W2NbC3 in #194 by rSCAN (remark: doubtful: it includes the strain energy of another functional's geometry) -> energy per atom referenced to the P3m1-ordered phase with 17% unlike pairs -460.6 meV atom⁻¹